PET-OMAD-S (machine-learned potential) run on rhombohedral Nb1 Si2 Ta1 [R-3m] finished: volume per atom = 16.6 Å³ per atom
AM05 run on rhombohedral Ag1 Ni1 [R-3m] finished: magnetic moment = 0.18 μ_B/atom
PET-OMAD-S (machine-learned potential) run on hexagonal Cd1 O3 Zn2 [P63mc], uniaxial strain ∥ [0001]: +2.4%, transverse dimensions constant (remark: without LO-TO splitting) finished: ω_max(Γ) = 548 1/cm
rev-vdW-DF2 run on NbWTaSi6 [Fmm2] finished: volume per atom = 14.4 Å³ per atom
SevenNet-l3i5 (machine-learned potential) run on tetragonal Ba2 Bi1 Nb1 O6 [P4/mmm] finished: lowest Γ-point phonon frequency excluding acoustic modes (imaginary reported as negative) = -196.7 1/cm
PET-OMat-S (machine-learned potential) run on L12 Ni3Ge [Pm-3m] finished: volume per atom = 11.4 Å³ per atom
PBE run on monoclinic Ga1 In1 N6 Sc4 [C2/m] finished: theoretical lowest direct band-gap energy E_dir = 1.566 eV
MACE-MPA-0 (machine-learned potential) run on LiFeO2 [R-3m] (remark: doubtful: the cell is unstable against strain in DFT) finished: VRH shear modulus G = 60.00 GPa, modulus of elasticity (Hill average) = 153.3 GPa, second-order elastic constant C11 = 264.5 GPa, second-order elastic constant C12 = 89.01 GPa, second-order elastic constant C13 = 37.32 GPa, second-order elastic constant C33 = 199.2 GPa